Computed values

Formula & Case & Functional & Remark & Result \\
\hline
substitutional Sc on the Ti site at the TiSi(111)/Si(001) interface & at a coverage of 1.12 × 10¹⁴ atoms cm⁻² & HSE06 & an idealized interface; the same calculation in r2SCAN failed its lab check & Schottky barrier height for electrons, φ$_{Bn}$ 0.54 eV; hole barrier height 0.61 eV \\
Pm-3m TbMg(100) on Pmn21 Cu2CdSiS4(010) & - & r²SCAN+rVV10 & this method failed a lab check: work of separation & interfacial work of separation 2.89 J/m² \\
ML antimonene supported on PtTe$_{2}$ & - & r²SCAN+rVV10 & - & unrelaxed separation energy per unit area 0.334 J/m²; vertical distance between the monolayer and the surface 3.041 Å; WF of the contact 4.429 eV; ΔE$_{vac}$ on adding the sheet -0.094 eV \\
KTaO$_{3}$/SrZrO$_{3}$ grown on KTaO$_{3}$(001) & - & a dielectric-dependent hybrid + SOC & - & hole barrier from the first layer into the second layer 0.212 eV; theoretical E$_{g}$(first layer) 3.775 eV; theoretical E$_{g}$(second layer) 5.897 eV \\
Os (0001) deposited on C54-structured TiSi$_{2}$ (010) & - & r²SCAN+rVV10 & this method failed its lab check & interfacial work of separation 4.21 J/m²; work of adhesion (limited to the metal's work of cohesion) 4.21 J/m²; wetting angle θ 81 degrees \\
H-terminated diamond (001)–TiSi$_{2}$ interface & - & r²SCAN & - & specific interface energy γ$_{i}$ 1.88 J/m² \\
chlorine interstitial at the MoSi$_{2}$(110)/Si(001) interface & at a coverage of 1.12 × 10¹⁴ atoms cm⁻² & HSE06 & another sort of site lies lower; an idealized interface; the same calculation in r2SCAN failed its lab check & Schottky barrier height for electrons, φ$_{Bn}$ 0.90 eV; hole barrier height 0.25 eV \\
ZnSe (110)–Na interface & - & r²SCAN with HSE06 band edges & this method failed a lab check: a barrier's change between two contacts on one III–V crystal; this method failed a lab check: a barrier's change between two nitrides or other such compounds on Si or Ge & n-type barrier height 0.34 eV; p-type barrier height 1.95 eV \\
Cd$_{3}$Rh/a-ZrO$_{2}$ & - & r²SCAN & a learned potential made the glass & work function Φ of the detached electrode 3.797 eV; unrelaxed interfacial separation energy per unit area 0.805 J/m² \\
4H-SiC–a-Ho$_{0.7}$Hf$_{0.3}$O$_{1.65}$ interface & - & r²SCAN with hybrid band edges & a learned potential made the glass; this method failed a lab check: barrier for electrons; 4f levels left out & conduction band offset (barrier for electrons) 0.225 eV \\
TiNb$_{3}$O$_{6}$ (10$\bar{1}$1)/Ba$_{3}$SiO$_{5}$ (112) & - & r²SCAN+rVV10 & - & interfacial work of separation 1.56 J/m²; minimum interfacial distance 1.83 Å; interface dipole (ID) 3.07 eV \\
AlP/AlAs0.375P0.625 on AlAs0.375P0.625(001) & - & HSE06 + SOC & - & electron barrier from the first layer into the second layer 0.166 eV; hole barrier from the first layer into the second layer -0.192 eV; theoretical E$_{g}$(first layer) 2.103 eV; theoretical E$_{g}$(second layer) 2.078 eV \\
In$_{0.875}$Al$_{0.125}$As$_{0.875}$Sb$_{0.125}$/GaAs$_{0.125}$Sb$_{0.875}$ grown on GaAs$_{0.1875}$Sb$_{0.8125}$(001) & - & HSE06 + SOC & - & electron barrier from the first layer into the second layer 0.654 eV; hole barrier from the first layer into the second layer -0.448 eV; theoretical E$_{g}$(first layer) 0.388 eV; theoretical E$_{g}$(second layer) 0.594 eV \\
In$_{0.25}$Al$_{0.75}$P/Hg$_{0.125}$Zn$_{0.5}$Cd$_{0.375}$S grown on Ge(110) & - & HSE06 + SOC & this method failed a lab check: barrier for electrons & electron barrier from the first layer into the second layer -0.597 eV \\
Ga$_{4}$GeO$_{8}$ (001) on top of AlSb (110) & - & r²SCAN+rVV10 with HSE06 band edges & - & hole barrier from the film into the substrate -3.31 eV; electron barrier from the substrate into the film -0.61 eV \\
P2/c ZnWO4(110) on Fd-3m C(100) & - & r²SCAN+rVV10 & - & interfacial work of separation 1.13 J/m²; minimum interfacial distance 1.42 Å; interface dipole (ID) 0.16 eV \\
crystalline NbWC$_{2}$/a-Al$_{2}$O$_{3}$, with 7 interfacial O atoms per nm² & - & r²SCAN & a learned potential made the glass & work function Φ of the detached electrode 5.400 eV \\
TiRe on O-terminated diamond(111) & - & r²SCAN with HSE06 band edges & this method failed its lab check & n-type barrier height 3.73 eV; p-type barrier height 1.56 eV \\
GaP (110)/SnTe (110) & - & r²SCAN+rVV10 & - & interfacial work of separation 0.50 J/m²; minimum interfacial distance 2.54 Å; interface dipole (ID) 0.49 eV \\
ML PbI$_{2}$ supported on TiTe$_{2}$ & - & r²SCAN+rVV10 with HSE06 band edges & this method failed a lab check: a barrier's change between two contacts, against spectra & p-type barrier height 1.807 eV \\
Ti$_{6}$Ge$_{5}$ (010)/InTaO$_{4}$ (110) & - & r²SCAN+rVV10 & this method failed a lab check: work of separation & interfacial work of separation 2.29 J/m² \\
K(110) on SrF2(110) (fluorite structure) & - & r²SCAN+rVV10 & - & interface distance d$_{int}$ 2.47 Å \\
crystalline PtZn/a-ZrO$_{2}$, with 4.5 interfacial O atoms per nm² & - & r²SCAN & a learned potential made the glass; this method failed its lab check & effective work function 5.116 eV \\
MgGeP$_{2}$ (110) on top of SiGe (110) & - & r²SCAN+rVV10 & not checked against measurements & hole barrier from the film into the substrate -1.12 eV; electron barrier from the substrate into the film -0.12 eV \\